Simulation summary

| Crystal | Symmetry | Case | Method | Result |
|---|---|---|---|---|
| beta-gallium monosulfide | - | - | rev-vdW-DF2 | directionally averaged hole effective mass (harmonic mean) 0.379 m₀ |
| In3AsS3 | Cm | - | sX-LDA | theoretical E_gap 0.7 eV |
| hexagonal C2In4SSn | P-6m2 | - | TPSS | density of states within about 0.2 eV of the Fermi energy 0.213 states/eV per atom |
| cubic Cu4La3Si4 | I-43m | - | SevenNet-l3i5 (machine-learned potential) | E_form -0.5 eV atom⁻¹ |
| orthorhombic CoHf4Ni3Si4 | Pmm2 | - | PET-OMat-S (machine-learned potential) | lowest zone-center optical phonon frequency (negative if imaginary) -43.62 1/cm |
| Li2PbSnS2Se2 | P2 | +1.5% biaxial strain in the (001) plane | r2SCAN | total energy per atom referenced to zero strain 1.577 meV per atom; half-trace of the in-plane stress tensor (compression negative) 0.757 GPa |
| tetragonal Ag4Ni5 | I4/mmm | - | LDA | net magnetic moment μ 0.3 μB per atom |
| orthorhombic CuSe3ThTl | Cmcm | - | Hartree-Fock | median optical transition energy 10.97 eV |